{"compound": "dititanium nitride (Ti2N)", "space_group": "P42/mnm", "system": "helium trapped by the titanium vacancy, He coordinated by 3 N", "method": "DFT (r2SCAN)", "minimum He-N distance [Å]": 2.14, "d(He–V_Ti) with the vacancy at the nearest ideal Ti site [Å]": 0.03}
{"compound": "α-aluminum(III) oxide", "space_group": "R-3c", "system": "Si_Al–V_Al complex, charge +1, C3 symmetry, atom: the defect's Si, with 6 O as neighbours", "method": "DFT (r2SCAN)", "remark": "the ground state's spin is unsure", "Einstein wavenumber ν̃_E in the stiffest direction with the remaining atoms held fixed [cm⁻¹]": 503, "Einstein wavenumber along the intermediate principal axis (all other atoms fixed) [cm⁻¹]": 492, "single-atom vibrational frequency in the softest direction with all other atoms frozen [cm⁻¹]": 461}
{"compound": "amorphous In-Ga-Zn oxide (In:Ga:Zn = 3:2:1)", "system": "36 In atoms, defect-free, quenched sample 4", "method": "LAK on r²SCAN geometries", "remark": "such values missed their lab check, which had only other elements; a learned potential made the glass", "average magnitude of the ¹¹⁵In quadrupole coupling constant C_Q over all In atoms [MHz]": 208, "¹¹⁵In QCC C_Q (mean magnitude over the 14 atoms with an oxygen coordination number of 5) [MHz]": 195, "¹¹⁵In QCC C_Q (mean magnitude over the 20 atoms with an oxygen coordination number of 6) [MHz]": 207}
{"compound": "gaseous PCl2(SMe)", "system": "name: dichloro(methanethiolato)phosphine", "method": "binary-encounter-Bethe (BEB) theory on G0W0 levels//ωB97X-D3(BJ)", "remark": "not checked against measurements", "electron-impact total ionization cross section (TICS) at 10 eV [Å²]": 0.0194, "electron-impact total ionization cross section (TICS) at 12 eV [Å²]": 0.765, "electron-impact total ionization cross section (TICS) at 15 eV [Å²]": 2.94, "electron-impact total ionization cross section (TICS) at 20 eV [Å²]": 7.14, "electron-impact total ionization cross section (TICS) at 30 eV [Å²]": 12.7, "electron-impact total ionization cross section (TICS) at 50 eV [Å²]": 16.8}
{"compound": "Ti2CN", "space_group": "I41/amd", "system": "interstitial Sb, an ordered alloy", "method": "PBEsol on r²SCAN geometries", "remark": "not checked against measurements; it pushes an atom of N off its site", "solution energy of Sb relative to bulk Sb [eV]": 11.47}
{"compound": "(0001)-oriented β-Si3N4 with 6.0 NH2 and 6.0 NH surface species per nm²", "system": "band of the rock of NH2 bonded to Si (6 modes per cell) at the reacting site before the step N-H* + HfBr4 → N-HfBr3* + HBr, lateral cell size 1.5 nm²", "method": "DFT (PBEsol)", "remark": "not checked against measurements", "IIR per cell (E ⊥ surface) [km/mol]": 9.4}
{"compound": "CdTe (F-43m) with Br on 6.25% of the Te sites (9.0×10²⁰ cm⁻³)", "system": "periodic array of neutral dopants, at the undoped r2SCAN+rVV10 lattice, no spin-orbit coupling", "method": "TASK on r²SCAN geometries", "remark": "not checked against measurements; the Fermi level is uncertain; the sampled k-points may miss some valleys", "Fermi level position above the CBM [eV]": 1.025}
{"compound": "wurtzite aluminium nitride", "space_group": "P63mc", "system": "Ga_Al–Zn_Al complex, charge +1, spin 1, about Cs symmetry, nucleus: N with 3 Al at 1.87 to 1.91 Å and 1 Zn at 1.93 Å, 3.27 Å from the atom with the most spin, mean of 2 alike", "method": "DD-PBE0 on HSE06 geometries", "isotropic hyperfine parameter A_iso of ¹⁴N [MHz]": 2.10, "axial part b of the ¹⁴N hyperfine interaction (A∥ = a_iso + 2b) [MHz]": 3.75, "¹⁴N nuclear quadrupole coupling constant [MHz]": 1.77, "Voronoi atomic spin population ρ [electrons]": 0.174}
{"compound": "interstitial Cl atom in the subsurface layers of the Al/Co-terminated CoAl(110) slab", "system": "Cl areal density 1.5 nm⁻², energetically preferred site between 2.15 and 4.3 Å deep", "method": "rev-vdW-DF2", "remark": "magnetic, but relaxed without spin", "Δr_max (host atoms) [Å]": 1.13, "host deformation energy [eV]": 3.87}
{"compound": "additional Pt atom in F-doped silica glass (SiOF) with 7% F", "system": "charge state -1, averaged over the lowest-energy site in each cell", "method": "DFT (r2SCAN)", "remark": "this method missed its lab check; the glass is a bond-switching model", "d_min(Pt–X), X = any neighbouring atom [Å]": 2.11}
{"compound": "monoclinic gallium sesquioxide", "system": "Pd_Ga, 1×10²⁰ defects per cm³ on octahedral gallium sites, each of charge +1, ignoring scattering by free electrons and holes, mean over crystal directions", "method": "r²SCAN + T-matrix and Boltzmann transport", "remark": "this method missed its lab check on dopants that give free carriers; the defect's scattering is probably a little low", "lattice contribution to thermal conductivity at 300 K including boundary scattering with Lb = 20 nm [W m⁻¹ K⁻¹]": 5.86, "lattice contribution to thermal conductivity at 300 K including boundary scattering with Lb = 100 nm [W m⁻¹ K⁻¹]": 9.60, "lattice contribution to thermal conductivity at 300 K including boundary scattering with Lb = 1000 nm [W m⁻¹ K⁻¹]": 14.6}
{"compound": "the reaction Ru(chd)(CO)* → Ru(chd)* + CO* on Ru/Si-terminated CsCl-type RuSi(110) precovered with 14.4 Si per nm²", "system": "0.97 nm² cell, chd: 1,3-cyclohexadiene", "method": "rev-vdW-DF2", "remark": "this method puts whole depositions too far uphill; the surface itself rearranges; an adsorbed state may be short-lived", "reaction energy with each species adsorbed separately [eV]": 0.36}
{"compound": "diamond cubic elemental silicon", "space_group": "Fd-3m", "system": "Sn_Si–Te_Si complex, μ_tot(q = +2) = 0 μB, μ_tot(q = +1) = 1 μB", "method": "DFT (r2SCAN)", "remark": "depends on the cell's size; this method missed its lab check", "trap level Et − Ev (+/2+) [eV]": 0.43, "trap depth Ec − Et (+/2+) [eV]": 0.34}
{"compound": "α-cristobalite SiO2(101) surface with 4.9 single silanol groups per nm²", "system": "band of the Si-O stretch of O bonded to Hf and Si (mixed with the Hf-O stretch of O bonded to Hf and Si; one mode per cell) at the reacting site before the step O-HfCl3* + tBuOH → O-HfCl2(OtBu)* + HCl (earlier: HfCl4 binds at O-H and loses Cl as HCl), lateral cell size 1.6 nm²", "method": "rev-vdW-DF2", "remark": "such values missed their lab check in r2SCAN+rVV10", "ω_harm [cm⁻¹]": 998}
{"compound": "hydroxylated wurtzite ZnO(0001) surface with 5.6 OH per nm² in bridge sites", "system": "Sn atom (in C5H14NOSn; bonded to O, C and N, and to 2 O of the surface) of the adsorbed product of the step O-Sn(iPr)(NMe2)2* + H2O → O-Sn(iPr)(NMe2)(OH)* + HNMe2 (earlier: Sn(iPr)(NMe2)3 binds at O-H and loses NMe2 as HNMe2), surface coverage 0.92 nm⁻²", "method": "HSE06 ΔSCF on r²SCAN+rVV10 geometries", "remark": "its lab check passed, but had no case like this; the slab has an unscreened polarization field; the slab's own field lowers the top's lines by roughly 0.2 eV against the substrate's; its calibration, in a metal, may not carry over; the product may have lower forms", "BE(Sn 3d5/2) relative to E_vac of the surface prior to adsorption (single-line experimental calibration) [eV]": 489.31}
{"compound": "B diffusion along the Σ5 (001) twist grain boundary in fcc Rh", "method": "DFT (r2SCAN)", "remark": "this method missed its lab check; may depend on the cell's width", "diffusion activation energy along [-130], including any defect formation [eV]": 1.38}
{"compound": "surface reaction N2H4(ads) → 2 NH2(ads) on Ir(111) with 1.9 EtCp per nm² coadsorbed", "system": "simulation cell of 1.61 nm² in the surface plane", "method": "harmonic transition-state theory on RPBE//rev-vdW-DF2", "remark": "any barrier to entering the layer is left out", "decadic logarithm of the reactive sticking coefficient at 300 °C in the absence of blocking by the layer": -4.3}
{"compound": "ruthenium monoaluminide (RuAl)", "space_group": "Pm-3m", "system": "vacancy-assisted antimony migration, replacing aluminum, with an aluminum-site vacancy as its partner", "method": "DFT (r2SCAN)", "remark": "not checked against measurements; a structure wasn't relaxed in its final electronic state; activation energies built on it missed their lab check", "migration barrier in all three dimensions [eV]": 3.62, "peak energy of the highest impurity–vacancy exchange step, measured from the most strongly bound impurity–vacancy pair [eV]": 3.62}
{"compound": "Ti3AlC(001)/a-HfO2/Ti3AlC(001) stack", "system": "O atom (bonded to 4 Hf at 2.02 to 2.56 Å; 3.6 Å from the defect's centre; 3.3 Å into the amorphous HfO2 from the electrode's outer plane) at an O vacancy (3.8 Å into the amorphous HfO2 from the electrode's outer plane) in a stack", "method": "PBEsol ΔSCF on r²SCAN geometries", "remark": "atoms' shifts narrowly missed their lab check; one small model of the interface; the stack's own moments are left out; the oxide's binding energies are probably too high", "O 1s CEBE (zero at EF, scale calibrated to one measured line) [eV]": 531.38}
{"compound": "amorphous InGaZnO_x (In/Ga/Zn molar ratio 1/4/1)", "system": "Ga atom (neighbours O at 1.89, 1.94, 2.04 and 2.06 Å; H at 1.59 Å; nearest metal Ga at 3.06 Å; 1.59 Å from the defect) at an O vacancy holding one H (charge +1; as H on metal; the missing O was bonded to 1 In and 2 Ga; nearest metals Ga at 2.0 Å, In at 2.1 Å, Ga at 2.2 Å, Ga at 3.1 Å and In at 3.6 Å)", "method": "HSE06 ΔSCF on r²SCAN geometries", "remark": "not checked against measurements; a learned potential made the glass; without the cell's charged background, about 0.2 eV higher per unit of positive charge", "Ga 2p core-level shift (CLS) from the mean Ga binding energy in the pristine film [eV]": -0.52}
{"compound": "nickel interstitial in amorphous GeSe", "system": "charge state +1, averaged over the lowest-energy site in each cell", "method": "DFT (r2SCAN)", "remark": "a learned potential made the glass; charge or spin leaves the guest in some cells", "electrons lost by Ni according to Bader charge analysis [e]": 0.10, "net magnetic moment (spin) [μ_B]": 1}
{"compound": "the aqueous oxidation of the Ge-Ge bond of GeH3-GeH3 (a cluster model of germanium) by peracetic acid with HF", "system": "3 further explicit waters, etchant at 1 mol/L, its parts already together, one-step oxidation", "method": "ωB97M-V/SMD//B3LYP-D4", "remark": "this method missed its lab check; probably too high, as this functional overestimates saddles with a long O-O bond", "electronic energy of the transition state relative to the separated reactants (2 Ge-O bonds form, Ge-Ge breaks, O-O breaks and H transfer) [kJ/mol]": 114.1}
{"compound": "gaseous SBr", "system": "name: sulfur monobromide", "method": "binary-encounter-Bethe (BEB) theory on G0W0 levels//ωB97X-D3(BJ)", "remark": "not checked against measurements", "electron collisional ionisation rate coefficient in a Maxwellian plasma with kT_e = 2 eV [m³/s]": 3e-16, "electron collisional ionisation rate coefficient in a Maxwellian plasma with kT_e = 3 eV [m³/s]": 2.3e-15, "electron collisional ionisation rate coefficient in a Maxwellian plasma with kT_e = 5 eV [m³/s]": 1.4e-14, "electron collisional ionisation rate coefficient in a Maxwellian plasma with kT_e = 10 eV [m³/s]": 6.6e-14}
{"compound": "bare Cu(111)", "system": "F atom (bonded to Si; one of 3 alike) of intact adsorbed SiF3, coverage 1.14 per nm²", "method": "r²SCAN+rVV10", "length of the F–Si bond [Å]": 1.60, "height relative to the topmost heavy atom of the surface before adsorption [Å]": 2.8}